DFT results

PET-MAD-S 1.6 (machine-learned potential) gives Sr2AgAs (Fm-3m) an incompressibility of 38 GPa.
rVV10 predicts that Ga2Te2S3 (C2/m) has an incompressibility of 24 GPa.
r2SCAN meta-GGA predicts that rhombohedral GaAlPAs (R3m) has an incompressibility of 81 GPa.
DFT (PBEsol) predicts that ZnSnBi2 (I-42d) has an incompressibility of 40 GPa.
MACE-MPA-0 (machine-learned potential) predicts that YZrN2 (R-3m) has an incompressibility of 198 GPa.
SevenNet-l3i5 (machine-learned potential) predicts that triclinic BaCaSeS (P1) has an incompressibility of 44 GPa.
r2SCAN meta-GGA gives SnSi4 (Imma) an incompressibility of 82 GPa.
DFT (PBEsol) gives trigonal RbGaSbH (P3m1) an incompressibility of 27 GPa.
HSE06+D3(BJ) gives monoclinic MgZn2Cl6 (C2/m) an incompressibility of 27 GPa.
MACE-MPA-0 (machine-learned potential) predicts that trigonal RbCaSbI6 (P312) has an incompressibility of 8 GPa.
HSE06 hybrid DFT predicts that tetragonal MnNi2Al3 (P4/mmm) (remark: doubtful) has an incompressibility of 124 GPa.
DFT (PBEsol) gives CdZrN2 (R-3m) an incompressibility of 188 GPa.
AM05 gives LiTcF6 (Fm-3m) an incompressibility of 29 GPa.
DFT (PBEsol) predicts that Ta2Cu (Fmmm) has an incompressibility of 194 GPa.
DFT (PBEsol) predicts that tetragonal MgZn2Se3 (P-4m2) has an incompressibility of 58 GPa.
DFT (PBEsol) predicts that tetragonal La4CuZn (P4/mmm) has an incompressibility of 29 GPa.